We ran PET-MAD-S 1.6 (machine-learned potential) on Ti3Mo3Al4 in Amm2 and found that its formation enthalpy is -0.26 eV per atom.
When SrHfS3 (strontium hafnium sulfide) in P3m1 is calculated with PET-MAD-S 1.6 (machine-learned potential), the formation enthalpy is -1.84 eV per atom.